[r2SCAN+rVV10] hcp Tl(0001)/cubic Lu2O3(110): minimum interfacial distance = 2.47 Å, interfacial dipole = 0.991 eV